Calculated properties

Calculations on a perovskite cell of 4 SrTiO3 units with 1 of its titanium atoms replaced by hafnium ((110)-oriented film under 0% epitaxial strain, P1 symmetry, pseudocubic axes a ≤ b, monodomain at 0 K and fixed strain) with DFT (PBEsol) (remark: the same calculation in r2SCAN+rVV10 missed its lab check; for one orientation of the dopants; seems to include a switch that may be irreversible; the cell is polar, so this may be a frozen ferroelectric's response; r2SCAN+rVV10 missed a lab check of how strain shifts anatase's soft mode; omits the quantum motion that keeps real SrTiO3 non-polar) yield a through-thickness polarization induced by a 1 MV/cm field (polarity with the stronger response) of 34.94 μC/cm² and an out-of-plane W_st at 1 MV/cm (softer field polarity) of 9.03 J/cm³.
With DFT-LDA, we obtain for rutile TiO2 with 2 Al for Ti and 1 O vacancy in 8 formula units (lowest arrangement found, (101) film at 0% biaxial strain, space group Cm, the ideal rutile cell's axes, single domain at 0 K and fixed strain) (remark: the same calculation in r2SCAN+rVV10 missed its lab check; r2SCAN+rVV10 missed a lab check of how strain shifts anatase's soft mode; undoped rutile TiO2 comes out much too soft) a through-thickness polarization induced by a 1 MV/cm field (polarity with the stronger response) of 5.13 μC/cm² and an out-of-plane W_st at 1 MV/cm (softer field polarity) of 2.56 J/cm³.
With DFT (PBEsol), we obtain for Be-doped rock-salt MgO (1 Be replacing Mg in 16 formula units) ((001) film at +1% biaxial strain, space group Cm, pseudocubic axes a ≤ b, single domain at 0 K and fixed strain) (remark: not checked against measurements; r2SCAN+rVV10 missed a lab check of how strain shifts anatase's soft mode; r2SCAN+rVV10 misses the rise in permittivity seen in real (Be,Mg)O films) a through-thickness polarization induced by a 1 MV/cm field (polarity with the stronger response) of 0.78 μC/cm² and an out-of-plane W_st at 1 MV/cm (softer field polarity) of 0.39 J/cm³.